Sc3SnGe (space group Pm-3m) by DFT-PBEsol => Poisson's ratio (Hill average) 0.251, longitudinal speed of sound in a polycrystal 5.212 km/s, transverse speed of sound in a polycrystal 3.005 km/s, elastic Debye temperature 342.6 K
α-lithium oxide by DFT-PBE => Poisson's ratio (Hill average) 0.169, longitudinal speed of sound in a polycrystal 9.263 km/s, transverse speed of sound in a polycrystal 5.844 km/s, elastic Debye temperature 946.9 K